Computed values

Within DD-PBE0 on HSE06 geometries, Pd on Zn's site in wurtzite ZnO (space group P63mc) (charge 0, spin 1, about Cs symmetry, nucleus: O with 3 Zn at 1.97 Å and 1 Pd at 2.14 Å, 2.14 Å from the atom with the most spin, mean of 2 alike) is found to have an isotropic hyperfine parameter a for ¹⁷O of -34.5 MHz, an anisotropic part b of the ¹⁷O hyperfine interaction (A∥ = a$_{iso}$ + 2b) of -13.3 MHz, a ¹⁷O quadrupolar coupling constant C$_Q$ of -2.00 MHz and a spin-up minus spin-down electron count in the atom's Voronoi cell of 0.164 electrons.

Ge$_{Si}$–S$_{Si}$ in silicon-I (spin magnetic moments of 0 and 1 μB in charge states +2 and +1, respectively) was studied in HSE (remark: such values missed their lab check), where its lattice relaxation energy in charge state +2, starting from the relaxed structure of charge state +1 equals 0.15 eV, its Huang-Rhys parameter for charge state +2, from the relaxed geometry of charge state +1 equals 7.5, its ħω_eff, charge state q = +2, along the +2/+1 configuration coordinate equals 20 meV, its lattice relaxation energy in charge state +1, starting from the relaxed structure of charge state +2 equals 0.07 eV, its Huang-Rhys parameter for charge state +1, from the relaxed geometry of charge state +2 equals 4.4 and its ħω_eff, charge state q = +1, along the +2/+1 configuration coordinate equals 16 meV.

Cleavage fracture on (110) planes in cubic rhodium silicide (space group P2$_1$3) (B20-type, cleaved between planes 0.44 Å apart, both surfaces Si terminated) was studied in r²SCAN, where its energy per unit area to pull the two half-crystals rigidly apart by 0.15 Å equals 0.144 J/m^2, its energy per unit area to pull the two half-crystals rigidly apart by 0.3 Å equals 0.481 J/m^2, its energy per unit area to pull the two half-crystals rigidly apart by 0.45 Å equals 0.909 J/m^2, its energy per unit area to pull the two half-crystals rigidly apart by 0.5 Å equals 1.058 J/m^2, its energy per unit area to pull the two half-crystals rigidly apart by 0.6 Å equals 1.357 J/m^2 and its energy per unit area to pull the two half-crystals rigidly apart by 0.8 Å equals 1.913 J/m^2.

Within r2SCAN ΔSCF, an In atom (neighbours O at 2.07, 2.11, 2.15, 2.15 and 2.16 Å; nearest metal Ga at 3.03 Å; 2.21 Å from the defect) at an O vacancy (charge +2; the missing O was bonded to 4 In; nearest metals In at 2.2 Å, In at 2.4 Å, In at 2.6 Å, In at 2.7 Å and In at 3.5 Å) in amorphous In-Ga mixed oxide with a molar In-to-Ga ratio of 2:1 (remark: not checked against measurements; a learned potential made the glass; without the cell's charged background, about 0.2 eV higher per unit of positive charge) is found to have an In 3d core-level binding energy shift relative to the In average in the defect-free film of 0.14 eV.

A surface Hf atom (bonded to 5 O and F, and to N of the adsorbate; 3.4 Å below the adsorbate-free surface's top heavy atom) beside intact adsorbed NF3 on HfO$_2$ (amorphous, 6.7 surface F per nm²) (coverage 0.84 × 10¹⁴ cm⁻²) was studied in PBEsol ΔSCF on r2SCAN+rVV10 geometries (remark: its lab check passed, but had no case like this; one small patch, and a learned potential made the glass; the surface is metastable, as it has a lower form; at best metastable, as a reacted form is lower; less sure for a transition metal in a compound), where its Hf 4f7/2 chemical shift referenced to the substrate's own Hf 4f7/2 line equals 0.64 eV.

A C atom (bonded to H, 2 C and Ru; one of 2 alike) of intact adsorbed tricarbonyl(1,3-cyclohexadiene)ruthenium on uncovered (111) face of copper (coverage 1.14 × 10¹⁴ cm⁻²) was studied in r2SCAN ΔSCF on r2SCAN+rVV10 geometries (remark: its lab check passed, but had no case like this; partly dissociated, with a bond stretched by over 18%; at best metastable, as a reacted form is lower), where its E$_B$(C 1s) (E$_F$ = 0, calibrated to one experimental line) equals 284.22 eV.

Within LDA, P21/c Hf$_{0.5}$Zr$_{0.5}$O$_2$ with 3.12% of the cations replaced by Be, charge-balanced by O vacancies at 1.56% site concentration (in-plane cell vectors of the polar phase's (001) plane scaled by +2% biaxial strain, own orientation of lowest energy, one special quasi-random Zr$_{16}$Hf$_{15}$BeO$_{63}$ cell) (remark: not checked against measurements) is found to have a relative energy with respect to the ferroelectric Pca2_1 film of -76.3 meV per formula unit.

Within r2SCAN+rVV10, the reaction La-O + H2O → La-OH + H-O of one molecule with one La-O bond in La$_2$O$_3$ (amorphous) (one typical site with d(La–O) = 2.34 Å, CN(attacked La) = 7 O, CN(leaving O) = 4 La, ∠La–O–La = 96°, 102° and 102° to this bond) (remark: a learned potential made the glass; other bonds change too; the attacked bond doesn't fully break; the search may have missed a lower form) is found to have a ΔZPE of reaction (vs. free molecule + bare glass) of 0.10 eV.

Within B2GP-PLYP-D3(BJ)//ωB97X-D3(BJ), the gas-phase dissociative electron attachment e⁻ + MnCp(CO)(NH3) → Mn(CO)(NH3) + Cp⁻ (remark: not checked against measurements; a ground state's spin is unsure; spin-contaminated) is found to have a minimum energy thermochemically required for the reaction at 0 K of 1.50 eV.

Within r²SCAN, an O atom (bonded to 2 Ga and 1 Zn; 3.03 Å from the defect) at interstitial H (charge -1; as H on metal; nearest metals Ga at 1.6 Å, Zn at 2.1 Å, Ga at 2.9 Å, Zn at 3.0 Å and Zn at 3.3 Å) in amorphous Ga-Zn mixed oxide with a molar Ga-to-Zn ratio of 1:1 (remark: not checked against measurements; a learned potential made the glass; usually not the lowest form at this charge; without the cell's charged background, about 0.2 eV higher per unit of positive charge; with the core hole its sign may differ) is found to have an O 1s XPS binding energy shift (initial-state approximation) referenced to the mean of all O sites in the defect-free film of -0.50 eV and an initial-state oxygen 1s core-electron binding energy minus that of the same atom without the defect of -0.07 eV.

the formation of Ir(SiHF$_2$)(CO)$_4$ from IrH(CO)$_4$ and SiF$_2$ via gas-phase insertion was studied in PW6B95-D3(BJ)//ωB97X-D3(BJ) (remark: the same calculation in ωB97M-V missed its lab check on transition metals' reaction enthalpies), where its reaction enthalpy ΔH$_r$ (298 K) equals -174.8 kJ/mol.

Ni$_{Al}$ in magnesium aluminate spinel was studied in HSE (remark: a charge may not be stable; a further charge may be stable; this method missed its lab check), where its lowest stable net charge equals -2 e.